| Formula | Symmetry | Case | Functional | Remark | Result |
|---|---|---|---|---|---|
| orthorhombic LaTi2CoIr | Cmcm | - | r²SCAN | - | unit cell dimension a 6.022 angstrom; cell parameter along the b axis 10.37 angstrom; cell parameter along the c axis 6.010 angstrom; calculated density 8.595 g/cc; average nearest-neighbor distance 2.611 angstrom |
| tetragonal GePdNi2Si2 | P4mm | on the lattice of PtPdNi2Si2 | r²SCAN | - | (ρλ)_c 10.04 10⁻¹⁶ Ω m² |
| InYTe2 | R3m | on the lattice of InBiTe2 | vdW-DF2 | - | calculated energy band gap 0.84 eV |
| cubic Rh3In | Pm-3m | on the lattice of Pt3In | r²SCAN | - | intrinsic resistivity at 300 K 34.0 micro-ohm cm |
| ScCo2Al | Fm-3m | - | v2-sregTM | - | density of states N(E) averaged over approximately EF ± 0.2 eV 0.139 states/eV per atom |
| rhombohedral MoB3 (molybdenum triboride) | R-3m | +1.6% biaxial strain in the (0001) plane | r²SCAN | - | unit cell dimension a 5.289 angstrom; cell parameter along the c axis 9.245 angstrom; calculated density 5.710 g/cc; average nearest-neighbor distance 1.895 angstrom; distance from boron to the closest atom in its first coordination shell 1.748 angstrom; maximum first-shell B–neighbour separation r_max 1.771 angstrom |
| orthorhombic Rb3AuI2 | Immm | - | GGA-PBEsol | - | atomic volume 46.1 Å³ per atom |
| trigonal YHf2N3 | P-3m1 | - | HSE | - | atomic volume 12.4 Å³ per atom |
| tetragonal LaLuCu2O2S2 | P4mm | - | GGA-PBEsol | without LO-TO splitting | highest phonon wavenumber at q = 0 (without LO–TO splitting) 513 cm^-1 |
| Ca2CdZnSe4 | Amm2 | - | GGA-PBEsol | - | wavenumber of the lowest-lying optical phonon at the Brillouin zone centre (negative if imaginary) 29.65 cm^-1; mean electronic dielectric constant ε∞ 5.564; long-wavelength refractive index n∞ averaged over polarisation directions 2.359 |
| monoclinic TlCu3O2 | P2 | at 20 GPa | GGA-PBEsol | - | wavenumber of the lowest-lying optical phonon at the Brillouin zone centre (negative if imaginary) 15.56 cm^-1 |
| orthorhombic BiSbS2F2 | Pmn2_1 | - | SevenNet-l3i5+D3(BJ) (machine-learned potential) | without LO-TO splitting | highest phonon wavenumber at q = 0 (without LO–TO splitting) 342 cm^-1 |
| tetragonal Zn2GeSiSb4 | I-4 | - | r²SCAN | - | directional harmonic mean hole mass ⟨1/mh*⟩⁻¹ 0.083 mₑ |
| rhombohedral InAl4SbAs4 | R3m | -1% biaxial strain in the (11-20) plane | HSE | - | unit cell dimension a 4.120 angstrom; cell parameter along the c axis 50.37 angstrom; calculated density 4.298 g/cc; average nearest-neighbor distance 2.480 angstrom; distance from antimony to the closest atom in its first coordination shell 2.583 angstrom; maximum first-shell Sb–neighbour separation r_max 2.640 angstrom |
| L12 Fe3Pt | Pm-3m | - | HSE | doubtful: the run may have ended in a false, metastable or unconverged electronic or spin state | wavenumber of the lowest-lying optical phonon at the Brillouin zone centre (negative if imaginary) 133.3 cm^-1 |
| monoclinic Au3BiTe4 | C2/m | - | LDA | - | density of states N(E) averaged over approximately EF ± 0.2 eV 0.344 states/eV per atom |
| tetragonal CdSiSb2 | I-42d | - | PET-OMat-S (machine-learned potential) | - | wavenumber of the lowest-lying optical phonon at the Brillouin zone centre (negative if imaginary) 26.10 cm^-1; Tr(κL)/3 at 300 K 3.629 W/m·K; κph(300 K) perpendicular to the c axis 3.799 W/m·K; κL,c(300 K) 3.290 W/m·K; isotropic average of the lattice thermal conductivity tensor at 300 K in the absence of isotopic disorder 3.684 W/m·K |
| MoIrGeSi | P4mm | - | HSE | - | density of states N(E) averaged over approximately EF ± 0.2 eV 0.386 states/eV per atom; mean magnitude of the group velocity on the Fermi surface 5.919 10⁵ m/s |
| Zn2PAt | I-42d | - | r²SCAN | - | unit cell dimension a 6.052 angstrom; cell parameter along the c axis 11.69 angstrom; calculated density 5.767 g/cc; average nearest-neighbor distance 2.465 angstrom |
| GaAl3As2Bi2 | Cm | - | GGA-PBEsol | - | incompressibility 54 GPa |
| triclinic In3BiTa4O16 | P1 | - | GGA-PBEsol | - | mean electronic dielectric constant ε∞ 5.533; long-wavelength refractive index n∞ averaged over polarisation directions 2.352 |
| monoclinic ReWCr10 | C2/m | - | PET-OMat-S (machine-learned potential) | - | shear modulus (VRH average) 122.4 GPa; Hill-averaged Young's modulus 311.3 GPa; maximum zone-centre phonon frequency ω_max of the modelled cell 325.1 cm^-1; alloy formation enthalpy from the Cmmm parent compounds WCr5 and ReCr5 -2.689 meV per atom; Hill-averaged Poisson ratio 0.272; longitudinal acoustic velocity (polycrystalline average) 6.255 km/s |
| 2H-WS2 | P63/mmc | +1.12% shear strain between [11-20] and [0001] | BEEF-vdW | - | wavenumber of the lowest-lying optical phonon at the Brillouin zone centre (negative if imaginary) 15.47 cm^-1 |
| tetragonal Sr2Ag2NiO2Se2 | I4/mmm | - | AM05 | - | magnetization M 0.04 Bohr magnetons per atom |
| HfTiSi2 | Pmn21 | - | HSE | doubtful: it includes the strain energy of another functional's geometry | formation energy per atom -0.85 eV atom⁻¹ |
| LaCu2InO4 | P-3m1 | -3% biaxial strain in the (0001) plane | HSE | without LO-TO splitting | highest phonon wavenumber at q = 0 (without LO–TO splitting) 716 cm^-1 |
| monoclinic NaCd2GaSe3S | Cm | - | GGA-PBEsol | - | electron effective mass m* 0.13 mₑ |
| trigonal BaGaSb | P3m1 | - | HSE12s | - | calculated energy band gap 0.37 eV |
| orthorhombic RhAl3 | Pmmn | - | HSE | - | density of states N(E) averaged over approximately EF ± 0.2 eV 0.085 states/eV per atom |
| tetragonal Sc4AuZn3 | P4/mmm | - | HSE | - | formation energy per atom -0.53 eV atom⁻¹ |
| dolomite-type SrMgC2O6 | - | - | mBEEF | - | electron effective mass m* 1.47 mₑ |
| Ta3MoW4 | P4/mmm | - | r²SCAN | - | atomic volume 16.5 Å³ per atom |